(Ti, C)-codoped Al0.67Sc0.33N in the layered hexagonal structure (buckling fixed at zero, 4.17% cation and 4.17% anion substitution, respectively), no applied stress, one SQS realization with cell contents Al30Sc16Ti2C2N46
functional: DFT-LDA
remark: not checked against measurements
energy relative to the wurtzite phase: 24.6 meV per formula unit

c-Si, Ag_Si-H_i pair, total spin moment of 2 μB in the 0 charge state and 1 μB in the -1 charge state
functional: HISS
remark: the spin is unsure; from an extrapolated curve; such barriers missed their lab check, and real ones can be far lower
classical capture barrier from the configuration-coordinate curves (electron capture at charge 0): 0.30 eV

InGaZnO4 (amorphous, quench rate = 3 K/ps), Zn atom (bonded to 4 O; 2.54 Å from the defect) at an O vacancy (charge +2; the missing O was bonded to 1 In, 1 Ga and 2 Zn; nearest metals Ga at 1.9 Å, In at 2.1 Å, Zn at 2.5 Å, Zn at 2.5 Å and In at 3.7 Å)
functional: r2SCAN meta-GGA
remark: such values missed their lab check; a learned potential made the glass
quadrupole coupling C_Q of ⁶⁷Zn: 42.4 MHz
field-gradient asymmetry η: 0.52

tetragonal (P42/nmc) HfO2 with Ca on 3.12% of the cation sites and compensating vacancies on 1.56% of the O sites, clamped to the polar phase's (001) plane at -2% biaxial strain, in its own lowest orientation, one quasi-random Hf31CaO63 cell
functional: r2SCAN+rVV10
remark: not checked against measurements
mean optical permittivity: 4.74

α-quartz SiO2 [P3221], B on Si's site next to interstitial H, charge 0, C1 symmetry
functional: RPBE at r2SCAN's lattice
bond length H-O (at the defect): 0.973 Å
distance H···O (to the nearest acceptor that the defect's H faces): 2.256 Å
mean distance from B to 3 O neighbours (for the defect's B): 1.384 Å

decomposition of adsorbed W(CO)5 to adsorbed W(CO)4 and adsorbed CO on the W(110) surface
functional: optB88-vdW//rev-vdW-DF2
remark: this method puts whole depositions too far uphill
reaction energy (each species adsorbed separately): -0.01 eV

Br-substituted 2H-WS2 (P63/mmc, 1.56% of S replaced, N_Br = 5.7×10²⁰ cm⁻³), layered bulk, neutral dopants in a periodic supercell, undoped r2SCAN+rVV10 lattice parameters, without SOC
functional: LAK on r2SCAN+rVV10 geometries
remark: not checked against measurements; its carriers are neither clearly free nor bound
shift of the valence band edge on doping (aligned at the host's cores): -0.023 eV
spectral weight kept by the valence band edge: 99 %
share of the valence band edge on Br: 0.2 %
spin splitting of the valence band edge (minority minus majority): 0.026 eV

TiSi2(131) surface step SiH2F(ad) → SiHF(ad) + H(ad) (Strukturbericht C54, Si/Ti-terminated, cell edges a < b < c)
functional: RPBE//rev-vdW-DF2
activation barrier from the adsorbed reactant: 0.57 eV

an N vacancy near the interface of Si3N4 on the polar faces of GaN, 3.3 Å into the GaN from interface 2, the N face, (000-1), of GaN against Si3N4, at a site bonded to 4 Ga
functional: HSE06 hybrid DFT
remark: one site in one model
net spin moment (charge state +1): 0.00 μB
shortest distance across the vacancy, Ga-Ga (charge state +1): 3.00 Å

Al7BN8 [Cm, No. 8], Hf_Al defect, ordered alloy, 4b site with 4 N nearest neighbors at an average distance of 1.90 Å, chemical potentials set to those of the pure elements
functional: HSE06 hybrid DFT
remark: a hybrid suits this metal reservoir poorly; not checked against measurements
formation energy with Fermi level at valence band top (charge -3): 15.84 eV

aqueous SiH3-GeH3 + HF reaction (Si–Ge cleavage, SiGe cluster model), explicit solvation by 3 further H2O, 1 mol dm⁻³ etchant, associative mechanism as an alternative to the lowest route found
functional: ωB97M-V/C-PCM//B3LYP-D4
remark: this method missed its lab check; rough, as a constrained structure stands in for a saddle; ωB97M-V's barriers for Ge and SiGe are far above those from measured etch rates
Gibbs energy barrier at 25 °C (largest rise from the reactants or any minimum reached first): 99.8 kJ/mol

surface step NiCl2* + SiCl3* → NiCl* + SiCl4* on the Ni/Si-terminated (111) face of NiSi
functional: harmonic transition-state theory on RPBE//rev-vdW-DF2
remark: a lower minimum lies just before the saddle; further bonds break past the saddle
log10 of the forward rate constant in s⁻¹ (200 °C, per site at unit coverages): 5.9
log10 of the forward rate constant in s⁻¹ (300 °C, per site at unit coverages): 7.1
log10 of the forward rate constant in s⁻¹ (400 °C, per site at unit coverages): 7.9

unsupported 8-cation-layer (011) slab cleaved from ferroelectric o-ZrO2 (Pca21), unpassivated film, in-plane lattice biaxially strained by -1.5%, c is the polar axis, surface names follow its pre-relaxation polarization
functional: r2SCAN+rVV10
remark: not checked against measurements; the film left that phase as it relaxed, and what it became depends on the search
mean bond length of O bound to 3 cations (at the polarization's positive face): 2.14 Å
mean Bader charge of O bound to 3 cations (at the polarization's positive face): -1.32 e

gaseous BCl2(OPh)⁺, doublet, cation of: dichloro(phenoxy)borane
functional: ωB97X-D3(BJ)
Hirshfeld spin population on the phenoxo ligand: 0.97

otherwise clean GaN(10-10), reaction CH3* + H* → CH4(g) (recombinative desorption) at two top atoms that surface each other across a trough (Ga-CH3 and N-H), 1.32 nm² cell
functional: r2SCAN+rVV10
zero-point correction to the activation barrier: -0.14 eV
zero-point correction to the reaction energy (to the separated products): -0.07 eV

gas-phase reaction Sc(Me-amd)3 → Sc(CH3NC(CH2)NCH3)(Me-amd) + HMe-amd, HMe-amd: N,N'-dimethylacetamidine, Me-amd: N,N'-dimethylacetamidinate
functional: r2SCAN-D4//PBE0-D3(BJ)
remark: not checked against measurements
reaction enthalpy at 298 K: 263.7 kJ/mol

pristine Ru(0001), tetrakis(ethylmethylamido)hafnium adsorbed, cell footprint 1.01 nm²
functional: r2SCAN+rVV10
remark: crowded by its periodic images
change in the cell's dipole moment on adsorption (positive if its positive end points outward): 1.16 e Å
change in work function on adsorption: -2.13 eV
zero-point correction to the adsorption energy: -0.01 eV
harmonic entropy of adsorption (250 °C, 1 bar): -305 J/(mol K)

fourth intermediate in the aqueous cleavage of the Si-O bond of SiF3-OSi(OH)3 (a cluster model of SiO2) by H3PO4, 3 further explicit waters, etchant at 1 mol/L, associative path; at this point: adduct
functional: B3LYP-D4/C-PCM
Si-O distance (bond to the leaving group): 2.039 Å

the aqueous cleavage of the Hf-O bond of Hf(OH)3-OZr(OH)3 (a cluster model of doped or mixed HfO2) by acid hydrolysis with H3O⁺, 3 further explicit waters, etchant at 1 mol/L, hydrolysis
functional: ωB97M-V/C-PCM//B3LYP-D4
remark: this method missed its lab check; includes the metal's uptake of water; the metal may hold too few waters; forms with a further bridge, which can be much lower, were left out
Gibbs energy of the reactant complex relative to the separated reactants (25 °C): -133.4 kJ/mol
Gibbs energy of the transition state relative to the separated reactants (Hf-O breaks, 25 °C): -44.5 kJ/mol
Gibbs energy of the product complex relative to the separated reactants (25 °C): -119.2 kJ/mol

4H-SiC [P63mc, No. 186], Au_Si defect, most stable configuration of each charge state
functional: HSE06 hybrid DFT
remark: not checked against measurements
relaxation volume (charge -1, Fermi level at the valence band top): 9.3 Å³
relaxation volume (charge -1, Fermi level at the conduction band bottom): 8.9 Å³
slope of the formation energy with tensile biaxial strain in the (001) plane (charge -1, Fermi level at the valence band top): -134 meV/%
slope of the formation energy with tensile strain under uniaxial stress along [100] (charge -1, Fermi level at the valence band top): -53 meV/%

gamma-InSe [R3m], As on Se's site, on the 3a site with 3 In neighbours at a mean 2.65 Å, with the pure elements as reservoirs
functional: HSE06 hybrid DFT
remark: not checked against measurements
formation energy with Fermi level in mid gap: 1.44 eV
most stable charge with Fermi level in mid gap: -1 e
formation energy with Fermi level at valence band top (charge 0): 1.87 eV
formation energy with Fermi level at valence band top (charge -1): 2.02 eV

bare Mo(110) surface, surface Mo atom (bonded to 10 Mo, and to Si and C of the adsorbate; 0.1 Å above the adsorbate-free surface's top heavy atom) beside the adsorbed product of the step SiMe3* → SiMe2* + Me* (earlier: SiMe3(NMe2) dissociates at its bond to NMe2), adsorbed at a surface density of 0.89 × 10¹⁴ per cm²
functional: r2SCAN on r2SCAN+rVV10 geometries
remark: the product may have lower forms
Bader charge of Mo (ground state): 0.12 e
Bader charge of Mo (with the core hole, counting its charge): -0.33 e

clean W(110) vs. a-Si3N4, σ(NH2) = 4.3 nm⁻², σ(NH) = 4.3 nm⁻², initial uptake of MoCl5 after the inhibitor 2,2,6,6-tetramethyl-3,5-heptanedione (enol) (100 Pa; a full layer wherever it stays), partial pressure of the precursor: 10 Pa
functional: transition-state theory on optB88-vdW//r2SCAN+rVV10 (no better than guessing on published processes)
remark: r2SCAN+rVV10 missed its lab check on sticking probabilities; first steps on ideal surfaces, not a film's selectivity; one patch of a glass that a learned potential made; the slab has a lower form; this approach missed its lab check on selectivity; uptake on Si3N4 may be too high; uptake on W(110) may be too high
log10 of the uptake rate on W(110) over that on Si3N4 (250 °C): 16.1
log10 of the uptake rate on W(110) over that on Si3N4 (400 °C): 13.8
log10 of the uptake rate on W(110) over that on Si3N4 (550 °C): 12.4

dissociative electron attachment to gas-phase Y(SiH3)Cl2 producing YCl2⁻ and SiH3
functional: CCSD(T)//ωB97X-D3(BJ)
remark: not checked against measurements
thermochemical threshold energy at 0 K: 0.83 eV

the reaction Sc(cyclo[CCHCHCHCH])(Cp)* → Sc(Cp)* + cyclo[CCHCHCHCH]* on Al/Sc-terminated Al3Sc(111)
functional: optB88-vdW//rev-vdW-DF2
remark: the same calculation in rev-vdW-DF2 missed its lab check; DFT didn't follow the whole path
activation barrier from the adsorbed reactant: 1.04 eV

amorphous WO3 with an OH density of 4.1 nm⁻², as a model of native W oxide, reaction O-[C3H9Si]* + MoO2Cl2 → O-MoOCl2(O[C3H9Si])* at a full inhibitor layer of (dimethylamino)trimethylsilane (bound by SiMe3(NMe2) + H* → SiC3H9* + C2H7N; 2.7 per nm²), cell footprint 1.46 nm²
functional: r2SCAN+rVV10
remark: one patch of a glass that a learned potential made
reacting Si-O distance at the transition state (shorter of two): 1.84 Å
reacting Si-O distance at the transition state (longer of two): 2.14 Å
reacting Mo-O distance at the transition state: 3.31 Å

SeF3⁻ formation by electron attachment to gas-phase SeOF3 with loss of a neutral oxygen atom
functional: B2GP-PLYP-D3(BJ)//ωB97X-D3(BJ)
remark: not checked against measurements
thermochemical threshold energy at 0 K: -0.61 eV

Cu2O(100) with 5.6 bridging OH per nm² (a model of copper's native oxide), reaction Ru(tmm)(CO)3 → Ru(tmm)(CO)2* + CO (Ru(tmm)(CO)3 = tricarbonyl(trimethylenemethane)ruthenium) at a full inhibitor layer of 3-hexyne (bound by hexyne + H* → C6H11*; 2.8 per nm²), less one molecule per cell,, 1.43 nm² cell
functional: r2SCAN+rVV10
remark: not checked against measurements
transition-state energy (relative to the separated reactants): 0.87 eV
activation barrier (from the adsorbed state): 1.70 eV
shift of the transition-state energy by the inhibitor (inhibited less uninhibited surface, each at its best site): 0.41 eV
reaction energy (from the separated reactants to the adsorbed products): 0.56 eV
reaction energy (from the separated reactants to the separated products): 1.30 eV

reaction Ir(acac)(CO)2* → Ir(CH3C(O)CC(CH3)O)(CO)2* + H* on Ir(111) precovered with 5.6 CO per nm², 1.61 nm² cell, acac: acetylacetonate
functional: harmonic transition-state theory on rev-vdW-DF2
remark: this method missed its lab check on clean surfaces' barriers
log10 of the forward rate constant in s⁻¹ (200 °C): 2.1
log10 of the forward rate constant in s⁻¹ (300 °C): 3.9
log10 of the forward rate constant in s⁻¹ (400 °C): 5.2
log10 of the backward rate constant in s⁻¹ (300 °C, per site at unit coverages): -0.8
log10 of the reaction probability per collision from the gas (300 °C, if the layer doesn't block it): 0.0

NH2/NH-terminated amorphous Si3N4 (4.3 NH2/nm², 4.3 NH/nm²), reaction tBuCOOH → O2CtBu* + H* (by O-H scission, opening one of the surface's Si-N bonds; tBuCOOH = pivalic acid), at a gas pressure of 10 Pa, in a 1.16 nm² simulation cell
functional: transition-state theory on optB88-vdW//r2SCAN+rVV10
remark: r2SCAN+rVV10 missed its lab check on sticking probabilities; its edge-sharing tetrahedra may be unusually reactive; one patch of a glass that a learned potential made; the product can fall back, so it assumes a further step that takes 1 s; the slab has a lower form
log10 of the net rate per site in s⁻¹, ignoring competing reactions (150 °C): 2.9
log10 of the net rate per site in s⁻¹, ignoring competing reactions (250 °C): -0.2
log10 of the net rate per site in s⁻¹, ignoring competing reactions (350 °C): -2.3
log10 of the net rate per site in s⁻¹, ignoring competing reactions (450 °C): -3.8

gas-phase dissociative electron attachment e⁻ + Si(NMe2)4 → Si(NMe2)3⁻ + NMe2
functional: B2GP-PLYP-D3(BJ)//ωB97X-D3(BJ)
remark: not checked against measurements
thermochemical threshold energy at 0 K: 3.27 eV

Si(001)/Si4O5N2 system, Si dangling bond (backed by three Si, a model of the Pb1 centre) with added O near the interface, 1.1 Å on the silicon side of interface no. 2
functional: HSE06 hybrid DFT
remark: one site in one model; the passivant also bonds to other atoms
net spin moment (charge state 0): 1 μB
length of the O atom's shortest bond, to Si (charge state 0): 1.63 Å
intrinsic atomic orbital (IAO) charge of the O atom (charge state 0): -0.88 e
largest Hirshfeld spin of one atom, on Si (charge state 0): 0.38 μB